Crystal, Space group, System, Method, Remark, Result
ZrRuCoGa(110) surface, F-43m, t_film = 6.5 Å, HSE06 hybrid DFT, -, WF 3.96 eV
Mg2Pd3AuZn10, Cm, -, BEEF-vdW, -, computed energy band gap 0.00 eV
germanium, P43212, "Mn_Ge (site 1 of 2), on 1 of 48 sublattice sites", HSE06 hybrid DFT, -, total spin magnetic moment of the cell 3 μ_B; maximum local spin moment 4.099 μ_B
MnPtCuAl(110) surface, F-43m, t_film = 6.4 Å, DFT (PBEsol), -, total magnetic moment per atom 1.02 Bohr magnetons per atom
Ti6Bi2N, P-3m1, "neutral Bi_i, 27-atom simulation cell", r2SCAN meta-GGA, -, density of states within about 0.4 eV of the Fermi energy 0.775 states/eV per atom
Zn8SSe7, P3m1, "neutral Se vacancy (site 1 of 7), 48-atom cell, from the pure elements", HSE06 hybrid DFT, doubtful: it includes the strain energy of another functional's geometry, energy of formation 3.78 eV
Ca2TeCl2(11-20) surface, P-3m1, t_film = 9.0 Å, DFT-LDA, -, conduction band minimum below the vacuum level 2.37 eV
Rb2CdNiF6, Fm-3m, "In_Ni, on 1 of 4 sublattice sites", TM, "not the ground state; doubtful: the moment doesn't fit the electron count, so bands are partly filled on this k-mesh", total spin magnetic moment of the cell 5.519 μ_B; maximum local spin moment 1.635 μ_B
Ga6AlAs4Sb3, P1, "neutral Al_i, pure-element reservoirs, 28-atom supercell", r2SCAN meta-GGA, doubtful, energy of formation 3.04 eV
Hf12ZrAl3, P4/mmm, "neutral C_i, pure-element reservoirs, 32-atom supercell", r²SCAN+SOC, doubtful: it includes the strain energy of another functional's geometry, energy of formation -1.24 eV
Sc4RhPt2Zn, R-3m, "(10-10) surface, 4.0 Å film", HSE06 hybrid DFT, -, WF 3.05 eV
LiAcSbH, P3m1, "neutral Vac_Ac, pure-element reservoirs, 32-atom supercell", DFT-LDA, doubtful: it includes the strain energy of another functional's geometry, energy of formation 6.80 eV
Ba3Sr2Ca, Cmmm, -, DFT (PBEsol), -, "density of states within about 0.2 eV of the Fermi energy 1.293 states/eV per atom; Hill shear modulus 6.33 GPa; Hill-averaged Young's modulus 15.91 GPa; Poisson's ratio (Hill) 0.256; polycrystalline longitudinal sound velocity 2.415 km s⁻¹; speed of sound (shear waves, polycrystal) 1.383 km s⁻¹"
FeAuZn, P4/nmm, -, PBEsol+DMFT, -, highest long-lived on-site d-electron moment in the paramagnetic (PM) phase 1.799 μ_B; largest instantaneous d-electron local moment 2.339 μ_B; quasiparticle mass enhancement 4.571
ScZn2Ge, P4/mmm, "neutral H_i, pure-element reservoirs, 32-atom supercell", PET-OMat-S (machine-learned potential), -, energy of formation 0.35 eV
Ru4FeIr4(101) surface, I4/mmm, t_film = 6.8 Å, DFT (PBEsol), -, WF 5.06 eV
Ti5ZnGa2(100) surface, I4/mmm, t_film = 7.9 Å, HISS, doubtful: it includes the strain energy of another functional's geometry, surface energy γ 1.86 J m⁻²
Rh4CuZnGa2, P4/mmm, "Pt_Cu, on 1 of 4 sublattice sites", PET-OMat-S (machine-learned potential), -, substitutional energy 0.52 eV
Y6CSe3S2(010) surface, C2/m, t_film = 11.6 Å, DFT-LDA, -, density of states within about 0.2 eV of the Fermi energy 0.595 states/eV per atom
magnesium sulfate(110) surface, I41/amd, t_film = 4.7 Å, HISS, -, computed E_g^dir 7.903 eV
SnGeSi12, R3m, "neutral Si vacancy (site 8 of 12), 56-atom cell, from the pure elements", HSE06 hybrid DFT, doubtful: it includes the strain energy of another functional's geometry, energy of formation 3.80 eV
Cu2AgInP2O8, C2/m, -, HSE06 hybrid DFT, -, formation energy per atom -1.64 eV/atom
Li6Ba4TaNbN8, C2, -, r2SCAN meta-GGA, -, "harmonic mean of the directional hole effective masses 1.822 m_e; E_mix (ref. Li3Ba2TaN4 and Li3Ba2NbN4, both C2/c) -0.012 meV atom⁻¹"
BaIrNiAs2, I-4m2, -, DFT (PBEsol), -, computed energy band gap 0.00 eV